When a vacant Ge site near the boundary between Al2O3 and a Ge(001) substrate (Ge region, 3.3 Å from its upper (001) boundary with Al2O3 (interface no. 1), 4 Ge in the site's first coordination shell) is calculated with HSE06 (remark: one site in one model; includes a wider rearrangement of the stack; the defect moves or rebonds away from this site; its rebonding leaves an atom further out short of a bond; not converged with the cell's size; a charge may be bound only by the small cell; this method missed its lab check), the energy of the 0/-1 charge transition level above the valence-band maximum of germanium is 0.39 eV, the trap depth below the Ge conduction band, 0/-1 transition is 0.28 eV, the 0/-1 CTL referenced to the VBM of amorphous Al2O3 is 2.67 eV and the depth of the (0/-1) defect level below the conduction band edge of amorphous Al2O3 is 2.77 eV.